DFT results

crystal; symmetry; theory; result
RhInGa; P-62m; r²SCAN; "absorption cross section per unit volume of a small sphere in water from 400 to 700 nm 19 μm²/μm³; absorption cross section per unit volume of a small sphere in water from 700 to 1350 nm 3.7 μm²/μm³"
KLiIBr; P3m1; r2SCAN shifted to the HSE06 gap + SOC; "threshold energy for direct absorption of 1 per micrometer 5.20 eV; calculated onset–gap separation (E_onset − E_gap) 0.05 eV; threshold energy for direct absorption of 10 per micrometer 6.01 eV; coefficient of direct absorption for 589 nm light 0.00 per μm; ideal solar cell efficiency η (thickness L = 0.5 μm, direct absorption) 0.0 %"